Computed values

Task: estimate the HSE06 result for a N dopant on an O site in double perovskite barium indium niobate.
Answer: charge-state transition level (+3/+2) referenced to the VBM 0.70 eV, charge-state transition level (+3/+2) under the CBM 4.42 eV, charge-state transition level (+2/0) referenced to the VBM 1.65 eV, charge-state transition level (+2/0) under the CBM 3.47 eV, charge-state transition level (0/-1) referenced to the VBM 1.72 eV and charge-state transition level (0/-1) under the CBM 3.40 eV

Q: What does HSE06 give for the Hf-Ca pair (Hf_Y–Ca_Y) in cubic yttrium(III) oxide in Ia-3 (remark: at or just beyond a band edge in HSE06)?
A: The charge-state transition level (-1/-2) referenced to the VBM is 5.77 eV and the charge-state transition level (-1/-2) under the CBM is -0.11 eV.

Task: estimate the HSE06 result for the Be-B pair (Be_Si–B_C) in 4H-carborundum in P63mc (remark: B_C–Be_Si(+2) can rearrange into a lower defect; B_C–Be_Si(+2) has rearranged away from the named sites; B_C–Be_Si can rearrange into a lower defect).
Answer: charge-state transition level (+2/-1) referenced to the VBM 0.61 eV and charge-state transition level (+2/-1) under the CBM 2.53 eV

Task: estimate the r2SCAN+rVV10 with HSE06 band edges result for antisite Te on the Se sublattice in ordered MgTe0.5Se0.5 in I-42d.
Answer: charge-state transition level (+1/0) referenced to the VBM 0.22 eV and charge-state transition level (+1/0) under the CBM 3.05 eV

Task: estimate the DD-RSH-CAM result for a vanadium dopant on a Ga site in ordered Ga0.5Al0.5F3 in R-3.
Answer: charge-state transition level (+2/+1) referenced to the VBM 2.33 eV, charge-state transition level (+2/+1) under the CBM 11.32 eV, charge-state transition level (+1/0) referenced to the VBM 5.24 eV, charge-state transition level (+1/0) under the CBM 8.41 eV, charge-state transition level (0/-1) referenced to the VBM 10.16 eV and charge-state transition level (0/-1) under the CBM 3.49 eV

Task: estimate the HSE06 result for a S vacancy defect in sodium lutetium sulfide in R-3m (remark: further charges may be stable).
Answer: charge-state transition level (+2/+1) referenced to the VBM 1.83 eV, charge-state transition level (+2/+1) under the CBM 1.45 eV, charge-state transition level (+1/0) referenced to the VBM 2.56 eV and charge-state transition level (+1/0) under the CBM 0.71 eV

Q: What does HSE06 give for a Sn dopant on a Sb site in kermesite (antimony oxysulfide) in P-1 (Wyckoff site 2i, x = 0.33, y = 0.85, z = 0.59) (remark: further charges may be stable)?
A: The charge-state transition level (+1/-1) referenced to the VBM is 0.74 eV and the charge-state transition level (+1/-1) under the CBM is 1.22 eV.

Q: What does r2SCAN give for the Sn-S pair (Sn_Zn–S_O) in wurtzite zinc(II) oxide?
A: The charge-state transition level (+2/0) referenced to the VBM is 1.50 eV.

Task: estimate the PBE0 result for the vacancy-F pair (Vac_Zr–F_O) in ordered Hf0.5Zr0.5O2 in Pc (alloy with ordered site occupancy) (remark: F_O–v_Zr can rearrange into a lower defect).
Answer: charge-state transition level (-1/-3) referenced to the VBM 2.09 eV

Q: What does HSE06 give for a F dopant on a S site in Hg2ZnS3 in Cmc21 (Wyckoff position 4a (0, 0.36, 0.85))?
A: The charge-state transition level (+1/0) referenced to the VBM is 1.26 eV and the charge-state transition level (+1/0) under the CBM is 0.00 eV.

Task: estimate the HSE06 result for a Co dopant on a Zn site in ordered ZnTe0.75Se0.25 in P-43m.
Answer: charge-state transition level (0/-1) referenced to the VBM 1.63 eV and charge-state transition level (0/-1) under the CBM 0.45 eV

Task: estimate the r2SCAN with HSE06 band edges result for an As vacancy defect in Ti2Ir2BiAs in Pm (at (0.62, 0.5, 0.39) on the 1b Wyckoff position) (remark: further charges may be stable).
Answer: charge-state transition level (+1/0) referenced to the VBM 0.44 eV, charge-state transition level (+1/0) under the CBM 0.80 eV, charge-state transition level (0/-1) referenced to the VBM 0.60 eV, charge-state transition level (0/-1) under the CBM 0.64 eV, charge-state transition level (-1/-2) referenced to the VBM 0.83 eV and charge-state transition level (-1/-2) under the CBM 0.41 eV